Calculated properties

[r²SCAN] ErIn(BO3)2 in R-3: B0 = 166 GPa
[r²SCAN] Mg2IrGe2 in C2/m: B0 = 92 GPa